According to HSE06 on r2SCAN geometries, 4H-SiC (P63mc) with As on 2.78% of the C sites (1.3×10²¹ cm⁻³) (periodic array of neutral dopants, site beside 4 Si (hexagonal), at the undoped r2SCAN lattice, site symmetry 3m, no spin-orbit coupling) (remark: not checked against measurements; another form is close in energy, and other methods may prefer it) has a shift of the valence band edge on doping (aligned at the host's cores) of 0.114 eV, a spectral weight kept by the valence band edge of 82 %, a share of the valence band edge on As of 11 %, a shift of the conduction band edge on doping (aligned at the host's cores) of -0.170 eV, a spectral weight kept by the conduction band edge of 97 % and a share of the conduction band edge on As of 2.5 %. According to DFT-r2SCAN, an O atom (bonded to 1 Ga and 2 Zn; 3.65 Å from the defect) at interstitial H (charge -1; as H on metal; nearest metals Ga at 1.6 Å, Zn at 2.4 Å, Ga at 3.0 Å, Ga at 3.2 Å and Zn at 3.3 Å) in amorphous gallium-zinc oxide (1:1 Ga:Zn) (remark: not checked against measurements; a learned potential made the glass; usually not the lowest form at this charge; without the cell's charged background, about 0.2 eV higher per unit of positive charge; with the core hole its sign may differ) has an initial-state O 1s binding-energy shift (relative to its element's mean in the defect-free film) of -0.51 eV and an initial-state O 1s binding-energy shift (relative to the same atom without the defect) of 0.00 eV. According to harmonic transition-state theory on optB88-vdW//rev-vdW-DF2, the reaction N2H4* → 2 NH2* on Ni(111) (remark: the same calculation in rev-vdW-DF2 missed its lab check on barriers) has a log10 of the forward rate constant in s⁻¹ (200 °C) of 9.6, a log10 of the forward rate constant in s⁻¹ (300 °C) of 10.3, a log10 of the forward rate constant in s⁻¹ (400 °C) of 10.9, a log10 of the backward rate constant in s⁻¹ (300 °C, per site at unit coverages) of -3.3 and a log10 of the reaction probability per collision from the gas (300 °C) of 0.0. At the DD-RSH-CAM level, a bromine-for-oxygen substitution in cuprite (cuprous oxide) (remark: this charge state isn't settled) shows a distance from the Br atom to its nearest neighbour, Cu (charge +1) of 2.31 Å, a displacement of the Br atom from the lattice site (charge +1) of 0.50 Å, a distance from the Br atom to its nearest neighbour, Cu (charge 0) of 2.35 Å and a displacement of the Br atom from the lattice site (charge 0) of 1.07 Å.